compound, system, functional, remark, result
otherwise H-passivated diamond(001)-2×1, "reaction SiH2(g) → SiH2* (addition to dangling bonds; the Si atom bridges the two sites) at the two atoms of one dimer (bare C and bare C), in-plane supercell area 1.01 nm²", r2SCAN+rVV10, this method missed its lab check on barriers; no saddle was found, ΔE‡ (from the start of the path) 0.00 eV
2×2 Al adatom structure of clean AlN(0001), "reaction N2H4(g) → NH2* + NH2* (dissociative adsorption; NH2 goes to the Al adatom and NH2 to the Al rest atom) at an adatom and the nearest rest atom (bare Al and bare Al), in-plane supercell area 1.00 nm²", rev-vdW-DF2//r2SCAN+rVV10, r2SCAN+rVV10 missed its lab check on barriers; an electron probably moves on adsorption; the surface has already gained unpaired spins, activation energy from the adsorbed state 0.54 eV
"Si(100)-(2×1), with one Cl on each dimer atom", "etch step (*O)(*Si)(*SiCl)SiCl + Cl(g) → (*O)(*SiCl)SiCl2 + *Si• (Cl• breaking the Si-Si back bond; O inserted in one of its back bonds), 1.18 nm² cell", r2SCAN+rVV10, this method missed its lab check on barriers; no saddle was found; semilocal DFT tends to lower or remove radicals' barriers; the barrier from the intact adsorbed state is unknown, ΔE‡ relative to the initial state 0.00 eV
α-cristobalite SiO2(101) with 4.9 single silanols per nm², "etch step (*NH)(*O)2SiF + HF(g) + H2O(g) → (*NH)(*O)SiF2 + *OH + H2O(g) (HF breaking the Si-O back bond, with H2O as the proton's relay; NH in place of one of the site's O neighbours), 1.63 nm² cell", HSE06-D3(BJ)//r2SCAN+rVV10, r2SCAN+rVV10 missed its lab check on barriers, activation energy from the adsorbed state 1.38 eV; saddle-point energy relative to the separated-reactant asymptote 0.10 eV
H-terminated Ge(110) except at the reaction site, "reaction SnH3* + H* → SnH2* + H2(g) (elimination from an adsorbed fragment; the group's H leaves with the other site's H) at two bonded surface atoms (Ge-SnH3 and Ge-H), in-plane supercell area 1.36 nm²", HSE06-D3(BJ)//r2SCAN+rVV10, not checked against measurements, barrier height 1.51 eV; reverse barrier from the adsorbed products 0.32 eV
β-Si3N4(0001) functionalized with 6.0 NH2 and 6.0 NH per square nanometer, "reaction N-H* + W(NtBu)2(NMe2)2 → N-W(NtBu)(NHtBu)(NMe2)2* (addition across a double bond), A_cell = 1.50 nm²", r2SCAN+rVV10, not checked against measurements, activation energy from the adsorbed state 1.83 eV; saddle-point energy relative to the reactant asymptote 0.99 eV; activation barrier for the reverse reaction 1.05 eV; overall barrier E_b (biggest climb from any state to a downstream state in the energy diagram) 1.83 eV
hydroxylated α-Al2O3(0001) with 15.3 bridging OH per nm², "reaction O-H* + Ti(C5Me5)(OMe)3 → O-Ti(C5Me5)(OMe)2* + MeOH (first ligand exchange), A_cell = 1.37 nm²", HSE06-D3(BJ)//r2SCAN+rVV10, r2SCAN+rVV10 missed its lab check on barriers, activation energy from the adsorbed state 1.30 eV; saddle-point energy relative to the reactant asymptote 0.10 eV; overall energy barrier including desorption (largest rise from any state to a subsequent one) 1.30 eV
HfF4(100), "ligand transfer F* + Al(CH3)3 → CH3* + AlF(CH3)2, which hands CH3 to a top Hf atom (originally bonded to 6 F; already with 1 CH3 in place of as many F), 1.52 nm² cell", r2SCAN+rVV10, this method missed its lab check on barriers; a higher saddle may lie on the way; a lower path may exist; the saddle may be that of another motion, activation energy from the adsorbed state 0.56 eV; saddle-point energy relative to the separated reactants -0.64 eV; reverse barrier from the adsorbed products 0.77 eV
hydroxylated m-ZrO2(001) (7.5 bridging OH nm⁻²), "reaction O-H* + TaCl5 → O-TaCl4* + HCl (first ligand exchange), A_cell = 1.07 nm²", RPBE//r2SCAN+rVV10, r2SCAN+rVV10 missed its lab check on barriers; a higher saddle may lie on the way; a lower path may exist; the saddle may be that of another motion, "E_a, measured from an intermediate 1.09 eV; saddle-point energy relative to the reactant asymptote 0.53 eV; reverse barrier from an intermediate 1.01 eV"
"amorphous Si2N2O with 1.7 NH2, 3.4 OH and 3.4 NH per nm²", "etch step (*N)(*O)2Si(OH) + H2O(g) → (*O)2Si(OH)2 + *NH (H2O breaking the Si-N back bond, with a neighbouring group of the surface as the proton's relay), at the Si that starts bonded to O at 1.62, O at 1.63, O at 1.63 and N at 1.71 Å, whose 1.71 Å bond breaks, 1.18 nm² cell", RPBE//r2SCAN+rVV10, "r2SCAN+rVV10 missed its lab check on barriers; a higher saddle may lie on the way; a lower path may exist; its edge-sharing tetrahedra may be unusually reactive; one patch of a glass that a learned potential made; one site of one small amorphous model; the surface is metastable, as it has a lower form", activation energy from the adsorbed state 1.23 eV; saddle-point energy relative to the separated-reactant asymptote 0.80 eV; reverse barrier height 0.37 eV
"InAs (110) surface, otherwise clean", "reaction SiH3* → SiH2* + H* (decomposition of an adsorbed fragment; the group's H moves to a surface In atom that is two bonds from its site, and its Si atom bonds to a surface As atom that is bonded to its site) at two bonded surface atoms (In-SiH3 and As-H), in-plane supercell area 1.57 nm²", ωB97M-V//r2SCAN+rVV10, r2SCAN+rVV10 missed its lab check on barriers, barrier height 1.84 eV; activation energy of the reverse reaction 0.97 eV
otherwise clean InP(111)A-2×2, "reaction H2(g) + CH3* → H* + CH4(g) (exchange with a surface group; the molecule's H atom bonds to the surface group's C atom, and the rest of the molecule stays on the surface) at a surface In atom, a neighbouring P bears H, 1.80 nm² cell", RPBE//r2SCAN+rVV10, not checked against measurements, activation energy from the adsorbed state 1.39 eV; ΔE_TS with reactants at infinite separation as reference 1.42 eV; reverse barrier from the adsorbed products 1.86 eV; overall energy barrier including desorption (largest rise from any state to a later one) 1.42 eV